DFT results

LiYS$_2$ (space group I-42d) by DFT (LDA) -> average ε$_∞$ 4.432, mean long-wavelength refractive index 2.105, Δn (n$_e$ − n$_o$) 0.053